Calculated properties

[DFT-r2SCAN] RhSn2 (I4/mcm), same cell size and shape as CoSn2: out-of-plane (c-axis) ρλ product = 19.35 10⁻¹⁶ Ω m²
[DFT-PBEsol] HfGeS (P4/nmm): out-of-plane (c-axis) ρλ product = 104.8 10⁻¹⁶ Ω m²
[DFT-r2SCAN] La2Ni2GaAs (P-6m2): out-of-plane (c-axis) ρλ product = 25.41 10⁻¹⁶ Ω m²
[DFT-PBEsol] TiZrGe (P4/nmm): out-of-plane (c-axis) ρλ product = 18.04 10⁻¹⁶ Ω m², Poisson's ratio (Voigt–Reuss–Hill average) = 0.345
[DFT-r2SCAN] Mg2Rh (I4/mcm): out-of-plane (c-axis) ρλ product = 18.05 10⁻¹⁶ Ω m²
[DFT-r2SCAN] Hf3ZrRh2 (P4/mmm): out-of-plane (c-axis) ρλ product = 22.38 10⁻¹⁶ Ω m²
[DFT-PBEsol] ScNb2Zn (P4/mmm): out-of-plane (c-axis) ρλ product = 13.15 10⁻¹⁶ Ω m²
[DFT-r2SCAN] RuAl3 (P-3m1): out-of-plane (c-axis) ρλ product = 6.951 10⁻¹⁶ Ω m²
[DFT-PBEsol] LaY2NO2 (P-3m1): out-of-plane (c-axis) ρλ product = 21.38 10⁻¹⁶ Ω m², Poisson's ratio (Voigt–Reuss–Hill average) = 0.231, isotropic aggregate VP = 6.535 km/s, transverse wave speed cT in a polycrystalline solid = 3.866 km/s, θD from elastic constants = 520.7 K
[DFT-PBEsol] In2AlP3 (P-3m1), -3% biaxial (0001) strain at constant perpendicular cell length: out-of-plane (c-axis) ρλ product = 11.62 10⁻¹⁶ Ω m², elastic strain energy = 23.27 meV per atom, average in-plane stress (tensile positive) = -7.157 GPa
[DFT-PBEsol] Zr3Cu (P4/mmm): out-of-plane (c-axis) ρλ product = 19.22 10⁻¹⁶ Ω m²
[DFT-PBEsol] Ca2Sb (P4/nmm), on the lattice of Y2Sb: out-of-plane (c-axis) ρλ product = 22.73 10⁻¹⁶ Ω m²
[DFT-r2SCAN] BaCo2B2 (I4/mmm): out-of-plane (c-axis) ρλ product = 35.61 10⁻¹⁶ Ω m²
[DFT-r2SCAN] Mo4VRu (P4/mmm): out-of-plane (c-axis) ρλ product = 15.66 10⁻¹⁶ Ω m²
[DFT-r2SCAN] LaCdZnAl2 (I-4m2): out-of-plane (c-axis) ρλ product = 18.54 10⁻¹⁶ Ω m²
[DFT-r2SCAN] LaY2HfO (P4/mmm): out-of-plane (c-axis) ρλ product = 9.784 10⁻¹⁶ Ω m²
[DFT-r2SCAN] YPt3B (P4mm): out-of-plane (c-axis) ρλ product = 19.83 10⁻¹⁶ Ω m²
[DFT-r2SCAN] BaMg2ZnGa (I4mm): out-of-plane (c-axis) ρλ product = 14.70 10⁻¹⁶ Ω m²
[DFT-r2SCAN] LaZn2P2 (I4/mmm): out-of-plane (c-axis) ρλ product = 24.72 10⁻¹⁶ Ω m²
[DFT-r2SCAN] CoPdGe2Si2 (R-3m): out-of-plane (c-axis) ρλ product = 31.20 10⁻¹⁶ Ω m²
[DFT-r2SCAN] Zn2InAl2 (I4/mmm): out-of-plane (c-axis) ρλ product = 21.07 10⁻¹⁶ Ω m²
[r2SCAN+D3(BJ)-ATM] Zr2Ta2Au (I4/mmm): out-of-plane (c-axis) ρλ product = 12.40 10⁻¹⁶ Ω m²
[DFT-PBEsol] Sc3PtNi2 (P4/mmm): out-of-plane (c-axis) ρλ product = 8.195 10⁻¹⁶ Ω m²
[DFT-PBEsol] Cd3Zr (P4/mmm) (remark: doubtful): out-of-plane (c-axis) ρλ product = 22.43 10⁻¹⁶ Ω m²